When the C interstitial in monoclinic ZrO2 (charge +1, spin 1/2, about C1 symmetry, nucleus: Zr with 7 O at 2.07 to 2.37 Å and 1 C at 2.34 Å, 2.34 Å from the atom with the most spin) is calculated with PBEsol on HSE06 geometries (remark: this charge is never the stable one; the isotropic part lacks core polarization), the axial hyperfine parameter b of ⁹¹Zr (defined by A∥ = a + 2b) is -0.57 MHz.
We ran DD-PBE0 on HSE06 geometries on an O-site vacancy next to a Zr-site vacancy in ordered Hf0.5Zr0.5O2 in Pc (polar orthorhombic phase, Hf and Zr in alternate (001) planes, charge -3, spin 1/2, on the O site with 1 Hf and 2 Zr at a mean 2.11 Å, about C1 symmetry, nucleus: Zr with 6 O at 2.00 to 2.28 Å, with the most spin) (remark: the isotropic part lacks core polarization) and found that its axial hyperfine parameter b of ⁹¹Zr (defined by A∥ = a + 2b) is -14.5 MHz.